Simulation summary

crystal	space group	case	functional	remark	result
Al–(Me-amd) bond cleavage in Al(Me-amd)* on Cu(111), giving Al* + Me-amd*	-	Me-amd: N,N'-dimethylacetamidinate	harmonic transition-state theory on optB88-vdW//rev-vdW-DF2	the same calculation in rev-vdW-DF2 missed its lab check on barriers; DFT didn't follow the whole path	log10 of the forward rate constant in s⁻¹ (200 °C) -4.7; log10 of the forward rate constant in s⁻¹ (300 °C) -1.9; log10 of the forward rate constant in s⁻¹ (400 °C) 0.0; log10 of the backward rate constant in s⁻¹ (300 °C, per site at unit coverages) 11.8
an extra Ti atom in amorphous LaAlO3	-	charge 0, mean over cells' lowest sites	r²SCAN+rVV10 on r²SCAN geometries	not checked against measurements; a learned potential made the glass; charge or spin leaves the guest in some cells	solution energy (against bulk Ti) 1.66 eV; solution energy (against a free Ti atom) -3.22 eV
Al2Au	Fm-3m	unsupported (111) film with a thickness of 0.35 nm, made, 3-atomic-layer slab, Al-terminated on both sides, unrelaxed spacing of 0.87 Å to the subsurface Au layer	DFT-r2SCAN	not checked against measurements	excess energy over the bulk crystal (0 K) 0.627 eV/atom; excess energy per nominal surface area (0 K) 0.97 J/m²
a bilayer of GaSe-type Ga2SSe (S-Ga-Ga-Se from the bottom) in AbbA CbbC stacking	-	sites lettered from the bottom, anions in capitals	HSE06 on r²SCAN+rVV10 geometries	not checked against measurements	valence band maximum relative to the vacuum above (at 0.17 of the way from Γ to K) -6.009 eV; share of the valence band maximum on layer 1 from the bottom 65 %; share of the valence band maximum on layer 2 from the bottom 35 %; conduction band minimum relative to the vacuum above (at M) -3.403 eV; share of the conduction band minimum on layer 1 from the bottom 9 %; share of the conduction band minimum on layer 2 from the bottom 91 %
SiH3N(CH3)2* dissociation to SiH2N(CH3)2* + H* on the (112) face of Si-terminated tetragonal WSi2 carrying 4.0 N(CH3)2 per nm²	-	A = 1.24 nm²	harmonic transition-state theory on RPBE//rev-vdW-DF2	may be too fast, as any rise to the separated fragments isn't counted	log10 of the reaction probability per collision from the gas (300 °C, if the layer doesn't block it) -26.6
m-HfO2	-	S–Ca complex (SO–CaHf), charge state +2, 3-fold coordinated O site, C1 symmetry	RPBE at r²SCAN's lattice	-	mean distance from S to 2 O neighbours (for the defect's S) 1.678 Å
quartz (SiO2)	P3221	vacancy–F complex (VO–FO), total magnetic moment 0 μB for q = +1 and 1 μB for q = 0	HISS	-	mass-weighted displacement ΔQ between the charge states (+1/0) 4.74 amu^½ Å; largest displacement of an atom between the charge states (+1/0) 0.74 Å
elementary step AlH(CH3)2* → Al(CH3)2* + H* over Al/Ir-terminated IrAl(110) with 3.9 Al adatoms per nm²	-	A = 1.02 nm²	rev-vdW-DF2	this method missed its lab check on clean surfaces' barriers; it may split as it lands; no saddle was found on the path	energy of the proposed path's top above the adsorbed reactant 0.32 eV
rearranged form of amorphous InGaZnO4 with OH, then modified (added HCl: 3.4 per nm²)	-	recoil ejection of ZnCl from the surface, kick along the outward normal to the group ZnCl as a whole, which has 2 Zn-O bonds to the surface and whose Zn lies 1.08 Å below the highest atom, 1.16 nm² cell at 0 K, one trajectory after a recoil of 5.227 eV	r²SCAN molecular dynamics	may be off, as the trajectory didn't conserve energy well; a learned potential made the glass	gain in potential energy (at 16.3 fs) 0.53 eV; gain in potential energy (at 34.3 fs) 1.52 eV; gain in potential energy (at 56.8 fs) 2.38 eV; gain in potential energy (at 85.3 fs) 2.95 eV; gain in potential energy (at 121.3 fs) 3.07 eV; gain in potential energy (at 167.8 fs) 3.13 eV
amorphous indium gallium zinc oxide with an atomic ratio of In:Ga:Zn = 5:1:3	-	O atom (bonded to 2 In and 2 Zn at 1.97 to 2.19 Å), melt-quench model no. 5, without defects	LAK on r²SCAN geometries	such values missed their lab check; a learned potential made the glass	quadrupole coupling C_Q of ¹⁷O 2.73 MHz
otherwise H-covered Si(110)	-	band of the umbrella of GeH3 bonded to Si (2 modes per cell) at the reacting site after the step Ge2H6(g) → GeH3* + GeH3* (at two top atoms that face each other across a trough (bare Si and bare Si)), 1.3 nm² cell	DFT-PBEsol	not checked against measurements; the product may have lower forms; rough, from few k-points	infrared intensity (per cell, summed over both in-plane directions) 200 km/mol
TiSi2	Cmcm	substitutional Zr on the Ti site (ZrTi)	RPBE on r²SCAN geometries	not checked against measurements	solution energy (against bulk Zr and bulk Ti) -0.03 eV
amorphous In-Zn oxide (In:Zn = 2:1)	-	Zn atom (bonded to 4 O; 2.78 Å from the defect) at interstitial H (charge +1; as a hydroxyl; nearest metals In at 2.6 Å, In at 2.7 Å, In at 2.7 Å, Zn at 2.8 Å and In at 2.9 Å)	DFT-r2SCAN	not checked against measurements; a learned potential made the glass; includes a lasting rearrangement of the glass; without the cell's charged background, about 0.2 eV higher per unit of positive charge; with the core hole its sign may differ	initial-state Zn 1s binding-energy shift (relative to its element's mean in the defect-free film) 0.34 eV; initial-state Zn 1s binding-energy shift (relative to the same atom without the defect) 0.04 eV
amorphous HfOF2	-	reaction HfI3* + F* → Hf vacancy + HfFI3(g) at a top Hf atom (originally bonded to 6 F), 1.39 nm² cell	rev-vdW-DF2//r²SCAN+rVV10	not checked against measurements; a state may be metastable; one site of one small amorphous model	desorption energy of the etch product 1.88 eV
zircon-type HfSiO4	-	Si–Si complex (SiHf–SiHf), charge +3, C1 symmetry, atom: the other of the defect's two Si, with 4 O as neighbours	DFT-r2SCAN	further local modes may be missing	single-atom (Einstein) wavenumber (stiffest axis, with all other atoms held) 749 cm-1; single-atom (Einstein) wavenumber (middle axis, with all other atoms held) 646 cm-1; single-atom (Einstein) wavenumber (softest axis, with all other atoms held) 560 cm-1
Si on Ga's site with added H near the interface of pseudomorphic Al0.25Ga0.75N on GaN(0001)	-	distance from interface 1 3.6 Å, within GaN, (0001) Ga-face in contact with Al0.25Ga0.75N	DFT-r2SCAN	one site in one model; the passivant doesn't stay bonded at the defect; not checked against measurements	binding energy (positive if bound) relative to interstitial H 5.3 Å into the GaN (Fermi level at the VBM of GaN) -0.31 eV; binding energy (positive if bound) relative to interstitial H 5.3 Å into the GaN (Fermi level at mid-gap of GaN) -0.31 eV